Simulation summary

We ran r2SCAN on ZrPdZn11 [C2/m] and found that its interband contribution to ε2 at 3 eV is 23 and its interband contribution to ε2 at 5 eV is 6.1.
When MoZrHf2 [P4/mmm] is calculated with r2SCAN, the interband contribution to ε2 at 0.5 eV is 63, the interband contribution to ε2 at 0.75 eV is 59, the interband contribution to ε2 at 1 eV is 33, the interband contribution to ε2 at 1.25 eV is 21, the interband contribution to ε2 at 1.5 eV is 24 and the interband contribution to ε2 at 2 eV is 15.